a parallel WSe₂ bilayer at 50% of the in-plane displacement from AbA BcB to AbA CaC (planes listed from the bottom, A/B/C for anions, doped via symmetric top and back gates, Fermi-Dirac smearing of 300 K, atomic coordinates frozen) was studied in LDA (remark: not checked against measurements), where its electronic free energy relative to AbA BcB stacking at a hole density of 3×10¹³ cm⁻² equals 20.20 meV per unit cell, its electronic free energy relative to AbA BcB stacking at a hole density of 1×10¹³ cm⁻² equals 19.25 meV per unit cell, its electronic free energy relative to AbA BcB stacking at a hole density of 0.3×10¹³ cm⁻² equals 18.81 meV per unit cell, its electronic free energy relative to AbA BcB stacking with no carriers equals 18.61 meV per unit cell, its electronic free energy relative to AbA BcB stacking at an electron density of 0.3×10¹³ cm⁻² equals 18.61 meV per unit cell and its electronic free energy relative to AbA BcB stacking at an electron density of 1×10¹³ cm⁻² equals 18.60 meV per unit cell.
a parallel MoS₂ bilayer at 50% of the in-plane displacement from AbA BcB to AbA CaC (planes listed from the bottom, A/B/C for anions, doped via symmetric top and back gates, Fermi-Dirac smearing of 300 K, atomic coordinates frozen) was studied in LDA (remark: not checked against measurements), where its electronic free energy relative to AbA BcB stacking at a hole density of 3×10¹³ cm⁻² equals 21.66 meV per unit cell, its electronic free energy relative to AbA BcB stacking at a hole density of 1×10¹³ cm⁻² equals 20.36 meV per unit cell, its electronic free energy relative to AbA BcB stacking at a hole density of 0.3×10¹³ cm⁻² equals 19.82 meV per unit cell, its electronic free energy relative to AbA BcB stacking with no carriers equals 19.57 meV per unit cell, its electronic free energy relative to AbA BcB stacking at an electron density of 0.3×10¹³ cm⁻² equals 19.59 meV per unit cell and its electronic free energy relative to AbA BcB stacking at an electron density of 1×10¹³ cm⁻² equals 19.62 meV per unit cell.